Relaxed structures from a DFT study of these cases:
- a Si vacancy with added 2 H near the interface of SiO2 on Si(001) (model 2)
- a Si vacancy near the interface of SiO2 on Si(001) (model 2)

They can include metastable forms and reference structures, such as a clean host or a free molecule. Learned potentials proposed many of the starting structures, and made any amorphous part.

A periodic cell (H8O84Si166), relaxed in HSE06:
258
Lattice="12.1738 0 0 0 12.1738 0 0.0833 -0.0539 29.9199" pbc="T T T"
H 12.08 8.124 0.08
Si 9.026 6.905 0.23
Si 7.027 10.713 0.57
Si 4.107 5.223 0.673
O 7.817 7.887 0.7
Si 0.912 0.385 0.871
O 8.577 5.531 0.955
Si 10.046 2.981 1.135
O 3.889 6.768 1.09
Si 11.121 7.714 1.118
H 3.51 1.194 1.169
Si 4.897 1.719 1.248
Si 0.007 4.071 1.244
O 2.026 11.402 1.182
Si 10.896 11.613 1.312
O 2.969 9.067 1.911
Si 7.298 8.807 1.972
Si 6.137 0.016 2.241
Si 1.11 2.313 2.337
Si 8.716 4.559 2.266
Si 4.728 3.727 2.381
Si 3.53 7.62 2.435
Si 9.903 1.121 2.525
Si 12.025 6.037 2.492
Si 10.971 9.613 2.498
Si 2.496 10.529 2.481
Si 5.57 7.972 3.536
Si 6.718 4.23 3.566
Si 4.339 11.461 3.639
Si 7.91 0.626 3.672
Si 2.947 2.977 3.697
Si 1.777 6.645 3.717
Si 9.01 9.153 3.652
Si 11.627 1.787 3.913
Si 10.25 5.427 3.851
Si 0.617 10.186 3.851
Si 6.106 6.089 4.918
Si 3.659 1.13 4.995
Si 7.277 2.435 5.029
Si 4.921 9.68 5.044
Si 8.471 10.957 5.05
Si 2.368 4.807 5.064
Si 9.611 7.315 5.073
Si 10.941 3.626 5.192
Si 1.203 8.393 5.186
Si 0.028 12.071 5.154
Si 4.265 5.442 6.325
Si 1.876 0.528 6.438
Si 5.456 1.778 6.391
Si 7.826 6.665 6.43
Si 11.48 7.847 6.446
Si 3.082 9.057 6.422
Si 6.684 10.318 6.435
Si 10.317 11.503 6.43
Si 9.078 3.002 6.458
Si 0.596 4.239 6.503
Si 4.85 3.623 7.736
Si 9.711 1.159 7.783
Si 1.227 2.366 7.785
Si 8.461 4.841 7.798
Si 12.119 6.054 7.835
Si 3.651 7.232 7.76
Si 7.247 8.487 7.798
Si 10.919 9.681 7.796
Si 2.464 10.881 7.792
Si 6.058 12.123 7.783
Si 7.891 0.547 9.127
Si 11.56 1.75 9.131
Si 3.041 2.997 9.135
Si 1.81 6.674 9.138
Si 9.088 9.073 9.137
Si 0.606 10.28 9.122
Si 6.639 4.224 9.158
Si 10.293 5.429 9.169
Si 5.423 7.876 9.156
Si 4.256 11.491 9.179
Si 3.652 1.16 10.505
Si 7.254 2.357 10.474
Si 10.921 3.575 10.479
Si 2.416 4.836 10.476
Si 6.037 6.075 10.516
Si 9.704 7.278 10.512
Si 1.207 8.488 10.529
Si 8.499 10.9 10.489
Si 12.17 12.086 10.49
Si 4.8 9.656 10.575
Si 1.838 0.485 11.847
Si 9.081 2.94 11.809
Si 0.58 4.227 11.805
Si 6.664 10.328 11.835
Si 10.343 11.469 11.85
Si 5.461 1.766 11.89
Si 4.214 5.447 11.877
Si 7.868 6.709 11.851
Si 11.532 7.908 11.865
Si 2.977 9.024 11.999
Si 1.22 2.363 13.079
Si 8.429 4.8 13.079
Si 9.684 1.103 13.171
Si 4.885 3.638 13.208
Si 12.096 6.051 13.158
Si 7.311 8.576 13.215
Si 10.97 9.708 13.312
Si 6.023 12.089 13.253
Si 3.547 7.142 13.379
Si 2.408 10.884 13.354
Si 11.567 1.78 14.384
Si 3.065 2.858 14.435
Si 10.21 5.426 14.399
Si 5.498 7.905 14.527
Si 7.867 0.493 14.568
Si 6.716 4.268 14.569
Si 1.597 6.503 14.733
Si 9.115 9.183 14.673
Si 4.271 11.433 14.722
Si 0.581 10.334 14.773
H 2.607 3.938 15.368
Si 11.047 3.647 15.663
Si 7.449 2.422 15.816
H 3.857 5.507 15.819
Si 9.452 7.151 15.814
Si 3.718 1.196 15.926
Si 6.465 6.245 15.868
Si 12.157 0.17 15.964
Si 1.108 8.392 16.085
Si 4.888 9.565 16.097
Si 8.522 11.005 16.144
Si 0.791 4.816 16.445
O 7.964 6.698 16.454
Si 4.414 6.182 17.036
Si 9.424 2.663 17.107
Si 10.136 0.339 17.205
Si 1.778 1.063 17.236
Si 5.603 1.973 17.157
Si 11.42 7.309 17.192
Si 3.238 8.273 17.281
O 12.117 5.858 17.411
Si 6.767 10.003 17.519
O 5.349 3.381 17.925
Si 1.535 3.291 18.118
H 2.073 0.128 18.346
O 5.948 0.904 18.322
O 9.098 3.44 18.538
Si 4.342 4.456 18.581
O 11.062 7.692 18.72
O 2.93 3.714 18.851
O 3.069 8.515 18.9
O 10.264 10.157 18.872
Si 6.048 11.63 19.011
O 0.398 3.393 19.294
Si 10.631 11.675 19.316
Si 7.156 8.538 19.445
O 6.312 7.132 19.505
Si 10.253 8.734 19.617
O 4.609 11.27 19.658
O 8.726 8.25 19.796
O 12.17 11.792 19.84
O 4.94 4.927 20.005
Si 8.975 3.22 20.14
O 7.129 11.703 20.218
O 8.048 1.939 20.427
Si 2.982 8.285 20.499
Si 5.429 6.333 20.625
H 6.603 9.319 20.571
O 9.712 12.081 20.59
O 10.442 2.901 20.721
O 2.451 -0.012 20.787
Si 12.038 3.074 20.787
O 1.472 7.86 20.901
Si 8.228 0.431 20.969
O 8.32 4.463 20.952
O 4.108 7.214 20.981
O 11.111 8.947 20.959
Si 3.727 11.197 21.001
Si 0.878 0.168 21.092
O 3.252 9.681 21.245
O 0.558 1.724 21.318
Si 0.1 8.126 21.726
O 0.164 4.213 21.876
O 6.353 5.934 21.899
O 11.592 6.704 22.004
Si 7.401 4.745 22.271
O 4.604 11.611 22.281
H 8.054 0.342 22.419
O 0.571 11.533 22.435
O 6.661 3.368 22.71
Si 11.998 5.422 22.874
O 0.385 8.981 23.067
O 8.283 5.19 23.559
Si 0.107 10.496 23.56
O 5.027 1.544 23.678
O 1.142 5.79 23.709
Si 4.658 -0.013 23.79
O 10.713 10.785 23.824
O 10.843 5.17 23.955
Si 6.137 2.632 24.055
O 3.22 11.965 24.494
Si 9.446 4.76 24.607
O 5.763 11.403 24.672
O 9.545 3.156 24.789
O 8.229 10.591 24.812
O 7.323 1.867 24.86
O 5.583 6.343 24.937
O 0.971 10.71 24.916
O 5.453 3.741 24.991
O 3.207 5.224 25.021
O 6.32 8.865 24.964
Si 9.732 11.09 25.066
Si 1.622 5.394 25.184
O 9.634 0.525 25.283
Si 6.748 10.362 25.384
Si 8.815 1.905 25.49
Si 4.722 5.079 25.469
O 0.949 3.969 25.608
Si 2.417 11.065 25.554
Si 6.026 7.578 25.875
O 3.267 9.738 25.921
O 9.211 5.473 26.051
O 1.238 6.6 26.201
O 10.33 10.184 26.257
O 2.908 2.51 26.515
O 7.348 7.208 26.724
Si 1.368 2.915 26.771
O 0.454 1.555 26.861
O 4.821 7.891 26.901
O 6.68 10.497 27.014
O 2.204 11.817 26.966
O 8.742 2.204 27.072
O 4.746 5.108 27.084
H 3.595 2.555 27.184
Si 8.267 5.997 27.265
Si 3.713 8.984 27.291
O 12.019 8.491 27.52
Si 1.08 7.408 27.596
Si 11.146 9.87 27.6
Si 0.912 0.239 27.724
O 7.303 4.775 27.74
O 2.42 8.262 27.931
O 12.044 11.191 27.878
O 5.436 2.872 28.094
Si 5.769 4.466 28.137
O 1.152 3.691 28.154
O 5.499 0.25 28.297
O 4.425 10.007 28.338
Si 5.834 10.826 28.385
O 9.287 0.135 28.547
O 9.11 6.555 28.538
Si 8.86 1.694 28.582
O 0.908 6.263 28.746
O 10.025 9.782 28.79
Si 5.85 1.634 29.067
O 1.238 0.746 29.228
O 7.439 1.772 29.341
Si 1.296 4.775 29.318
O 9.849 2.628 29.448
O 5.467 5.09 29.588
Si 9.396 11.07 29.622
O 2.856 4.715 29.797

A periodic cell (H8O84Si166, charge -1, net moment 1 μB), relaxed in HSE06:
258
Lattice="12.1738 0 0 0 12.1738 0 0.0833 -0.0539 29.9199" pbc="T T T"
H 12.096 8.163 0.07
Si 9.045 6.931 0.221
Si 7.026 10.738 0.562
Si 4.113 5.253 0.692
O 7.838 7.913 0.695
Si 0.938 0.398 0.846
O 8.604 5.555 0.944
Si 10.055 2.999 1.119
O 3.915 6.804 1.094
Si 11.144 7.74 1.109
H 3.535 1.226 1.17
Si 0.014 4.088 1.246
O 2.052 11.423 1.178
Si 4.923 1.752 1.252
Si 10.913 11.631 1.288
O 2.998 9.096 1.91
Si 7.318 8.834 1.969
Si 6.157 0.044 2.24
Si 1.136 2.33 2.314
Si 8.74 4.585 2.259
Si 4.75 3.756 2.388
Si 3.556 7.651 2.443
Si 9.929 1.14 2.507
Si 12.053 6.063 2.483
Si 10.996 9.64 2.487
Si 2.522 10.557 2.483
Si 5.598 8.002 3.54
Si 6.747 4.267 3.56
Si 9.037 9.184 3.644
Si 4.364 11.488 3.641
Si 7.938 0.653 3.662
Si 2.966 2.997 3.692
Si 1.803 6.67 3.715
Si 10.278 5.455 3.842
Si 0.642 10.211 3.846
Si 11.656 1.806 3.893
Si 6.143 6.121 4.919
Si 3.688 1.158 4.993
Si 7.318 2.472 5.012
Si 4.956 9.711 5.048
Si 8.503 10.989 5.044
Si 2.401 4.831 5.06
Si 9.648 7.345 5.065
Si 0.058 12.098 5.145
Si 10.983 3.651 5.172
Si 1.234 8.42 5.184
Si 4.3 5.47 6.32
Si 1.904 0.553 6.434
Si 5.497 1.822 6.368
Si 9.126 3.031 6.441
Si 7.871 6.696 6.426
Si 11.515 7.876 6.447
Si 3.114 9.084 6.421
Si 6.724 10.35 6.436
Si 10.349 11.534 6.425
Si 0.63 4.263 6.497
Si 4.893 3.652 7.73
Si 6.107 0.006 7.757
Si 9.76 1.196 7.776
Si 1.266 2.394 7.783
Si 8.52 4.868 7.783
Si 12.16 6.078 7.83
Si 3.691 7.259 7.757
Si 7.305 8.517 7.797
Si 10.953 9.716 7.793
Si 2.494 10.909 7.791
Si 7.94 0.582 9.114
Si 11.605 1.782 9.138
Si 3.08 3.034 9.131
Si 6.702 4.246 9.133
Si 1.849 6.698 9.137
Si 5.476 7.905 9.139
Si 0.634 10.309 9.128
Si 4.303 11.561 9.137
Si 10.343 5.452 9.171
Si 9.146 9.093 9.153
Si 3.679 1.198 10.505
Si 7.306 2.386 10.467
Si 10.977 3.606 10.494
Si 2.462 4.865 10.482
Si 6.112 6.093 10.483
Si 9.788 7.294 10.534
Si 1.235 8.511 10.523
Si 4.872 9.736 10.498
Si 8.549 10.939 10.479
Si 0.037 12.12 10.505
Si 9.133 2.963 11.813
Si 0.629 4.266 11.835
Si 4.293 5.486 11.836
Si 7.932 6.728 11.84
Si 6.714 10.364 11.813
Si 1.866 0.541 11.876
Si 5.501 1.799 11.87
Si 11.621 7.864 11.934
Si 3.051 9.142 11.877
Si 10.385 11.483 11.861
Si 1.253 2.418 13.133
Si 8.514 4.831 13.085
Si 9.728 1.123 13.186
Si 4.933 3.664 13.188
Si 3.725 7.326 13.181
Si 7.394 8.616 13.186
Si 6.045 12.113 13.232
Si 0.139 6.055 13.296
Si 11.016 9.705 13.311
Si 2.438 10.909 13.335
Si 11.59 1.799 14.445
Si 10.298 5.447 14.428
Si 3.124 2.912 14.461
Si 6.755 4.301 14.542
Si 5.582 7.961 14.469
Si 7.884 0.501 14.557
Si 2.088 6.585 14.668
Si 9.163 9.17 14.672
Si 4.293 11.437 14.707
Si 0.614 10.317 14.763
H 2.797 4.009 15.406
Si 10.788 3.565 15.741
Si 7.335 2.401 15.798
Si 6.368 6.25 15.83
Si 9.424 7.127 15.835
Si 3.653 1.17 15.914
H 1.319 4.927 15.926
Si 12.133 0.13 15.986
Si 1.204 8.328 15.969
Si 4.893 9.553 16.072
Si 8.495 10.981 16.123
O 7.913 6.678 16.425
Si 4.099 6.147 16.658
Si 0.324 4.482 16.948
Si 5.496 1.974 17.127
Si 11.479 7.322 17.094
Si 10.088 0.265 17.217
Si 9.236 2.545 17.15
Si 1.762 0.923 17.29
Si 3.233 8.269 17.261
Si 6.744 10.017 17.512
O 11.95 5.858 17.667
O 5.226 3.412 17.826
O 5.935 0.948 18.308
H 2.103 12.027 18.259
Si 1.418 3.043 18.39
Si 4.177 4.524 18.361
O 11.339 8.208 18.446
O 9.054 3.336 18.604
O 2.839 3.709 18.805
O 3.041 8.559 18.879
Si 6.001 11.667 18.994
O 9.864 10.201 19.206
Si 7.314 8.467 19.322
O 8.85 7.867 19.365
Si 10.477 11.682 19.389
O 6.27 7.232 19.504
Si 10.245 8.677 19.507
O 4.534 11.366 19.628
O 0.536 2.963 19.755
O 4.808 5.075 19.757
O 12.046 11.695 19.85
Si 8.896 3.212 20.209
O 7.059 11.738 20.227
Si 5.341 6.378 20.523
Si 2.944 8.337 20.472
H 7.163 9.291 20.542
O 9.647 0.114 20.645
O 7.893 2.002 20.553
O 2.323 0.02 20.797
O 10.342 2.922 20.859
O 1.441 7.918 20.906
O 10.977 8.654 20.937
Si 8.114 0.477 21.021
O 8.252 4.498 20.959
O 4.056 7.265 20.977
Si 3.648 11.265 20.965
Si 11.918 2.787 21.135
O 3.232 9.735 21.217
Si 0.744 12.126 21.155
O 0.179 1.349 21.726
Si 12.202 7.92 21.686
O 6.208 5.881 21.817
O 11.72 6.387 21.796
O 4.535 11.714 22.233
O 0.112 3.87 22.261
Si 7.296 4.759 22.25
O 0.617 11.03 22.308
H 7.928 0.307 22.464
O 6.582 3.376 22.732
Si 11.975 5.29 22.933
O 0.118 8.651 23.141
O 8.174 5.23 23.544
Si 12.208 10.216 23.549
Si 4.586 -0.002 23.769
O 4.949 1.562 23.759
O 1.092 5.777 23.752
O 10.693 10.731 23.807
O 10.746 5.294 23.964
Si 6.09 2.637 24.084
O 3.138 11.905 24.437
Si 9.357 4.805 24.575
O 5.702 11.389 24.622
O 9.488 3.193 24.723
O 8.192 10.625 24.801
O 7.292 1.864 24.864
O 0.953 10.487 24.863
O 5.445 3.756 25.041
O 3.191 5.224 25.032
O 5.562 6.363 24.961
O 6.298 8.877 24.976
Si 9.709 11.099 25.033
O 9.631 0.544 25.208
Si 1.608 5.402 25.214
Si 8.807 1.922 25.444
Si 6.707 10.388 25.364
Si 4.705 5.098 25.49
Si 2.363 10.977 25.496
O 0.938 3.982 25.653
Si 6.006 7.599 25.898
O 3.279 9.71 25.909
O 9.143 5.483 26.038
O 1.245 6.624 26.217
O 10.297 10.209 26.246
O 2.887 2.449 26.548
Si 1.363 2.911 26.797
O 7.328 7.238 26.75
O 0.428 1.566 26.87
O 4.813 7.901 26.941
O 2.116 11.763 26.881
O 8.789 2.217 27.031
O 6.64 10.543 26.993
O 4.713 5.136 27.106
H 3.604 2.615 27.166
Si 8.241 6.016 27.273
Si 3.7 8.997 27.306
O 11.994 8.508 27.513
Si 1.063 7.432 27.607
Si 11.11 9.883 27.59
Si 0.887 0.23 27.699
O 7.279 4.793 27.749
O 2.396 8.297 27.949
O 11.995 11.208 27.881
O 5.4 2.9 28.094
Si 5.746 4.49 28.148
O 1.179 3.691 28.182
O 5.476 0.28 28.301
O 4.403 10.04 28.34
Si 5.815 10.857 28.38
O 9.281 0.156 28.534
Si 8.87 1.72 28.55
O 9.111 6.57 28.529
O 0.894 6.276 28.746
O 9.989 9.792 28.777
Si 5.844 1.664 29.06
O 1.275 0.721 29.194
O 7.438 1.815 29.283
Si 1.299 4.795 29.331
O 9.853 2.65 29.429
O 5.468 5.112 29.601
Si 9.388 11.094 29.614
O 2.857 4.76 29.814
